formula	symmetry	case	method	remark	result
gaseous SbCl3(PH3)⁺	-	doublet, in loosely held pieces, cation of: trichloro(phosphine)antimony	ωB97X-D3(BJ)	DFT may falsely share the charge between the ion's pieces	vibrational zero-point energy 0.828 eV; harmonic frequency of the softest vibrational mode 52 cm-1; harmonic wavenumber of the highest-frequency mode 2587 cm-1
the gas-phase reaction GeH3(OMe) → GeH3 + OMe	-	-	PBE0-D3(BJ)	not checked against measurements	bond dissociation enthalpy, ΔH_298 340.8 kJ/mol; molar reaction entropy Δ_rS_m at 298 K and 1 bar 155 J/(mol K)
pristine InP(110) after adsorption of 2.0 HF/nm²	-	removal of one surface atom as InF3(g), 1.47 nm² supercell	RPBE//r2SCAN+rVV10	not checked against measurements; a rebuilt layer, which a real surface needn't reach; an upper bound	lowest removal energy found among the sites, with any ligands supplied by the surface 2.98 eV
Me2AlCl on bare TiC(100)	-	molecularly adsorbed at 0.82 per nm²	vdW-DF2	the same calculation in r2SCAN+rVV10 missed its lab check	E_ads (vs. ½ [AlMe2Cl]2) -0.81 eV
Mg-substituted wurtzite BeO (4.17% cation-site substitution)	-	stress-free, Be46Mg2O48 SQS supercell, one configuration, monodomain	PBEsol	not checked against measurements	piezoelectric modulus d33 1.6 pm/V; piezoelectric modulus d31 -0.8 pm/V; piezoelectric modulus d15 -0.9 pm/V; film piezoelectric modulus d33,f under substrate clamping, along c 1.25 pm/V
amorphous In-Ga-Zn oxide (In:Ga:Zn = 1:3:2)	-	H atom (of a hydroxyl; nearest O at 0.988 and 1.63 Å; its O has Ga at 1.91 Å (which has 5 O), Zn at 2.38 Å (5 O), In at 2.44 Å (4 O)) at interstitial H (charge -1; as a hydroxyl; nearest metals Ga at 2.4 Å, Ga at 2.5 Å, Zn at 2.6 Å, Zn at 2.7 Å and In at 2.8 Å)	r²SCAN	such values missed their lab check, which had only other elements; a learned potential made the glass; metals trap two of the electrons, and in HSE06 such forms are almost never as stable as charge +1	²H QCC (C_Q) 0.213 MHz; asymmetry parameter of the nuclear quadrupole interaction 0.10
the gas-phase dissociative ionization e⁻ + AsH2(CF3) → AsH(CF3) + H⁺ + 2 e⁻	-	-	B2GP-PLYP-D3(BJ)//ωB97X-D3(BJ)	not checked against measurements	0 K thermochemical limit for the reaction 16.62 eV
wurtzite GaN	P63mc	N on Ga's site, charge +3, spin 1/2, about Cs symmetry, nucleus: N with 4 Ga at 1.93 to 1.96 Å, 2.98 Å from the atom with the most spin, mean of 2 alike	PBEsol on HSE06 geometries	-	a_iso(¹⁴N) 2.87 MHz; dipolar hyperfine coupling T of ¹⁴N (A∥ = A_iso + 2T) 3.24 MHz; ¹⁴N quadrupole coupling constant e²qQ/h 0.30 MHz; N↑ − N↓ in the atom's Voronoi cell 0.061 electrons
native oxide of Co metal (wurtzite CoO(0001) model, 5.7 bridging OH groups per nm²)	-	full inhibitor layer of butylphosphonic acid (bound by BuPO3H2 → PC4H10O3* + H*), 1.40 nm² supercell, coverage of 2.8 molecules/nm²	r2SCAN+rVV10	some protons have moved	covered area fraction (van der Waals spheres) 0.88; diameter of the largest gap in the layer 1.6 Å; average layer height above the surface, taken at the molecules' uppermost atoms 6.7 Å
clean Ru(0001) surface	-	reaction Ru(tmm)(CO)3 → Ru(tmm)(CO)2* + CO* (Ru(tmm)(CO)3 = tricarbonyl(trimethylenemethane)ruthenium) at a full inhibitor layer of HCOOH (bound by HCOOH → CHO2* + ½ H2; 7.6 per nm²), less one molecule per cell,, cell footprint 1.57 nm², gas pressure set to 10 Pa	transition-state theory on optB88-vdW//r2SCAN+rVV10	not checked against measurements; from a constrained structure, not a true saddle; the inhibitors move aside, over an unknown barrier; the top may be a constrained point on the way into the layer; with estimated vibrations	Arrhenius activation energy of the reaction from the adsorbed state at 250 °C 0.83 eV; log10 of the first-order rate constant for reaction of the adsorbed species, in s⁻¹, at 250 °C 4.7; log10 of the back-reaction rate constant in s⁻¹ at 250 °C 9.0; base-10 logarithm of the per-site forward rate in s⁻¹ at 250 °C, assuming no reverse reaction -1.6
α-cristobalite SiO2(101) with 4.9 single silanols per nm²	-	Zr atom (in C4H13N2Zr; bonded to H and 2 N, and to 2 O of the surface) of the adsorbed product of the step O-Zr(NMe2)3* → O-ZrH(NMe2)2* + MeN=CH2 (earlier: Zr(NMe2)4 binds at O-H and loses NMe2 as HNMe2), coverage 0.61 per nm²	HSE06 ΔSCF on r2SCAN+rVV10 geometries	its lab check passed, but had no case like this; its calibration, in a metal, may not carry over; the product may have lower forms; less sure for a transition metal in a compound	Zr 3d5/2 XPS peak position on a binding-energy scale zeroed at the adsorbate-free surface's vacuum level and calibrated with one measured line 186.11 eV
the reaction Si(CH3)3(OC(CF3)(CHC(CF3)(O)))* → hfac* + Si(CH3)3* on Cu(111)	-	hfac: hexafluoroacetylacetonate	optB88-vdW//rev-vdW-DF2	the same calculation in rev-vdW-DF2 missed its lab check	forward barrier Ea,fwd, referenced to the adsorbed reactant 1.48 eV; transition-state energy referenced to the vapour-phase reactant 0.47 eV